B on Si's site next to P on Si's site in HfSiO4 (I41/amd) was studied in HSE06 hybrid DFT, where its total magnetic moment in charge state +2 equals 2 μ_B, its total magnetic moment in charge state +1 equals 1 μ_B, its total magnetic moment in charge state 0 equals 0 μ_B and its total magnetic moment in charge state -2 equals 0 μ_B.
Within r2SCAN meta-GGA, Al migration by the interstitial mechanism in Y2O3 (bixbyite, charge +3) (remark: this method missed its lab check) is found to have an activation energy for 3D migration of 1.87 eV.
Sb vacancy in BaNbSbO6 (P-31c) was studied in HSE06 hybrid DFT, where its (0/−1) thermodynamic transition level above the valence band edge equals 2.21 eV, its (0/−1) thermodynamic transition level below the conduction band edge equals 2.00 eV, its (−1/−2) thermodynamic transition level above the valence band edge equals 2.82 eV, its (−1/−2) thermodynamic transition level below the conduction band edge equals 1.39 eV, its (−2/−3) thermodynamic transition level above the valence band edge equals 3.29 eV and its (−2/−3) thermodynamic transition level below the conduction band edge equals 0.91 eV.
Within r²SCAN with HSE06 band edges, a Ni_{Zn} center in ZnGa2GeN4 (I-42m) (remark: further charges may be stable) is found to have an E_ZPL (electron capture, initial charge +1) of 1.89 eV, a lattice relaxation energy for electron capture by the +1 charge state of 0.45 eV, an avg. phonon energy (e⁻ capture at q = +1) of 63 meV, a lower limit on the Huang–Rhys factor for electron capture by a center of charge +1 of 7.1, a classical ΔE_b for nonradiative electron capture at charge +1 of 1.15 eV and an emission maximum assuming radiative electron capture by a center of charge +1 of 1.44 eV.
Within r²SCAN with HSE06 band edges, a Nb_{Zr} center in cubic trizirconium tetranitride is found to have a (+1/0) thermodynamic transition level above the valence band edge of 1.56 eV and a (+1/0) thermodynamic transition level below the conduction band edge of 0.00 eV.
A dilute Cr solute in SrCo2Ge2 (I4/mmm) was studied in r2SCAN meta-GGA (remark: it replaces Co; with a chemical potential of -0.05 eV for the replaced atom), where its solution enthalpy referenced to the pure solute element equals 0.47 eV.
The (120) face of Ta2NbO7F (Cmmm) (top layer O, then TaO, from the bulk band edges) was studied in r2SCAN meta-GGA, where its E_vac − E_VBM equals 6.99 eV.
A Cl_{Se} center in pyrite-type ruthenium diselenide (at the chemical potential limit most favorable to the defect) was studied in r²SCAN with HSE06 band edges, where its defect formation energy of the +1 charge state for E_F at the valence band edge equals -0.06 eV, its defect formation energy of the 0 charge state for E_F at the valence band edge equals 1.12 eV and its defect formation energy of the -1 charge state for E_F at the valence band edge equals 3.02 eV.
A C_{N} center in Mg4ZrN4 (P-1) (2i site at (0.5, 0.8, 0.9)) was studied in r²SCAN with HSE06 band edges, where its N_unpaired (q = +1) equals 2, its N_unpaired (q = 0) equals 1 and its N_unpaired (q = -1) equals 0.00.
N_{i}–S_{N} in gallium mononitride (GaN) was studied in HSE06 hybrid DFT (remark: S_N–N_i(+4) has rearranged away from the named sites; S_N–N_i(+4) may not be converged; shallow levels aren't counted), where its q_max (most positive stable charge) equals 4 e.
A Te_{i} center in ordered Cd0.8Zn0.2Te (R3m) was studied in r²SCAN+rVV10 with HSE06 band edges, where its E_ZPL (electron capture, initial charge +1) equals 1.11 eV, its lattice relaxation energy for electron capture by the +1 charge state equals 0.15 eV, its emission maximum assuming radiative electron capture by a center of charge +1 equals 0.96 eV and its free-to-bound emission linewidth at room temperature (electron capture in charge state +1) equals 0.22 eV.
H_{i}–Hf_{In} in c-diindium trioxide was studied in HSE06 hybrid DFT (remark: shallow levels aren't counted), where its equilibrium charge state over the whole gap equals 2 e.